DFT results

VSn$_{3}$Se$_{8}$ (No. 164), -2.25% biaxial strain in the (0001) plane
functional: HSE06+D3(BJ)
maximum local spin moment: 1.437 Bohr magnetons

RuVCoGa (No. 216), on the lattice of RuFeCoGa
functional: r2SCAN
nearest-neighbor distance averaged over all atoms: 2.531 angstrom
avg. NN distance at the V site (8 neighbors): 2.531 angstrom

Co (Fm-3m), -3% uniaxial strain along [001], other dimensions held
functional: PBEsol
calculated E$_{gap}$: 0.00 eV
experiment: unstrained Co (A1, Fm-3m): band gap = 0 eV (metallic, no gap)

LiTiRhGe (No. 216)
functional: r2SCAN
bulk modulus K: 155 GPa

UO$_{2}$F$_{2}$ (No. 166)
functional: r2SCAN
remark: doubtful
electron band mass: 8.32 m_e

R-Nb2O5 (C2/m), +1% biaxial strain in the (010) plane
functional: TASK
m$_{h}$* (harmonic average over directions): 2.025 m_e

Pd$_{2}$Co$_{3}$Ni$_{2}$ (No. 160)
functional: SevenNet-0 (machine-learned potential)
remark: without LO-TO splitting
highest-frequency Γ mode without LO–TO splitting: 309 cm-1

BaScGeF (P4/nmm)
functional: r2SCAN0
calculated E$_{gap}$: 2.23 eV

Fe$_{3}$AlN$_{4}$ (No. 160), +2.4% biaxial strain in the (0001) plane
functional: MACE-MPA-0 (machine-learned potential)
volume per atom: 10.4 Å^3/atom

PtNi$_{2}$ (No. 164)
functional: BEEF-vdW
net magnetization: 0.54 μ_B/atom

TaNb3Pt2Si4 (Cm), on the lattice of TaNb3Ni2Si4
functional: HSE06
density of states N(E) averaged over approximately E$_{F}$ ± 0.2 eV: 0.232 states/eV per atom

RhIn$_{3}$ (No. 63), at 4 GPa
functional: LDA
density of states N(E) averaged over approximately E$_{F}$ ± 0.2 eV: 0.341 states/eV per atom

Rb$_{2}$Cd$_{2}$AsBi (No. 99)
functional: r2SCAN
enthalpy of formation: -0.46 eV/atom

K$_{6}$Fe$_{2}$O$_{5}$ (No. 8), -0.8% uniaxial strain along [001]
functional: PBEsol
volume per atom: 19.4 Å^3/atom

V$_{5}$Fe (No. 65)
functional: PBEsol
bulk modulus K: 219 GPa

TaW$_{2}$SnS$_{8}$ (No. 156), +2% uniaxial strain along [11-20]
functional: LDA
calculated E$_{gap}$: 0.00 eV